At the DFT (r2SCAN) level, CdZn3S4 (I-42m) shows a band gap temperature coefficient near 300 K at fixed lattice (r2SCAN phonons) of -0.377 meV/K.